Simulation summary

| formula | space group | method | formation energy [eV/atom] | experimental value |
|---|---|---|---|---|
| cubic BaOs₄Sb₁₂ | Im3̄ | r²SCAN+rVV10 | -0.24 | - |
| orthorhombic CsTlBaTe₃ | Cmcm | DFT-r2SCAN | -1.15 | - |
| tetragonal Rb₂KAlF₆ | I4̄ | DFT-HSE06 | -3.26 | - |
| trigonal LaB₉ | P3̄m1 | DFT-r2SCAN | -0.42 | - |
| tetragonal Cs₄Hg₂Pb₉ | I4mm | DFT-r2SCAN | -0.25 | - |
| orthorhombic RbLaF₄ | Pnma | DFT-r2SCAN | -4.01 | - |
| UFeSi2 | Immm | DFT-r2SCAN | -0.36 | - |
| cubic Ta₂OsAl | Fm3̄m | DFT-r2SCAN | -0.07 | - |
| monoclinic RbCdZrF₇ | P2₁/m | DFT-r2SCAN | -3.39 | - |
| monoclinic RbCu₃O₂ | C2/c | DFT-r2SCAN | -0.77 | - |
| cubic ZrVCrIn | F4̄3m | r²SCAN+rVV10 | -0.24 | - |
| orthorhombic CrF₂ | Pbam | r²SCANh | -2.85 | CrF2 (P21/c): formation enthalpy -757 kJ/mol, or -2.62 eV/atom (298 K) |